According to r²SCAN on r²SCAN+rVV10 geometries, a surface N atom (bonded to 2 Si, and to C of the adsorbate; 0.3 Å below the adsorbate-free surface's top heavy atom) beside intact adsorbed RuCp2 on adsorbate-free β-Si₃N₄(0001) (adsorbate coverage of 0.67 per nm²) (remark: the surface is metastable, as it has a lower form; partly dissociated, with a bond stretched by over 18%) has a net Bader charge of the nitrogen atom in the ground state of -1.91 e and a QTAIM charge of N in the presence of the core hole, including the hole's charge of -1.53 e.